DFT results

Na2Eu(CO3)F3 (Pbca) / DFT-r2SCAN / energy of formation -2.76 eV per atom